Simulation summary

Formula & Space group & System & Theory & Local magnetic moment on Cd [μ_B] \\
\hline
cubic Ni & Fm$\bar{3}$m, no. 225 & cadmium impurity atom on the (111) facet, 12.0 Å terraces separated by type-A steps on unreconstructed (557), with one Cd atom adsorbed in a threefold hcp terrace hollow for every 7.3 Å of step & PBEsol & 0.0 \\